PET-OMAD-S (machine-learned potential) run on orthorhombic Ga2In4N3As3 in Pmm2 finished: mean atomic volume = 20 Å³/atom